When an O atom (bonded to 1 In, 2 Ga and 1 Zn at 1.89 to 2.22 Å) in amorphous InGaZnO4 generated with a cooling rate of 3 K/ps (defect-free, melt-quenched sample 2) is calculated with r2SCAN meta-GGA (remark: such values missed their lab check; a learned potential made the glass), the ¹⁷O quadrupole coupling constant (C_Q) is -1.96 MHz and the asymmetry parameter η of the electric field gradient tensor is 0.46. When the reaction O-H* + Ru(tmm)(CO)3 → O-Ru(CO)3(tmm·H)* (Ru(tmm)(CO)3 = tricarbonyl(trimethylenemethane)ruthenium) at a full inhibitor layer of benzotriazole (bound by benzotriazole + OH* → C6H4N3* + H2O; 2.1 per nm²) on a-SiO2 with an OH site density of 4.1 sites/nm² (lateral cell area: 1.45 nm²) is calculated with HSE06-D3(BJ)//r2SCAN+rVV10 (remark: not checked against measurements; one patch of a glass that a learned potential made; the slab has a lower form), the TS energy relative to separated reactants is 0.73 eV, the reaction barrier from the adsorbed state is 1.57 eV, the inhibitor-induced shift in transition-state energy (inhibited minus uninhibited surface, each at its best site) is 0.61 eV and the reaction energy to the adsorbed products, relative to the separated reactants is -0.64 eV.